Calculated properties

We ran HSE06-D3(BJ)//r2SCAN+rVV10 with a ωB97M-V cluster correction on the etch step (*O)2SiF2 + Cl2(g) → (*O)SiClF2 + *OCl (Cl2 breaking the Si-O back bond) on low-quartz SiO2 (0001) surface covered with geminal silanols at 9.7 OH groups per nm² (1.44 nm² surface cell) (remark: r2SCAN+rVV10 missed its lab check on barriers; a ligand bridges two atoms, which the equation doesn't show; a lower path may exist) and found that its reverse activation energy is 0.81 eV.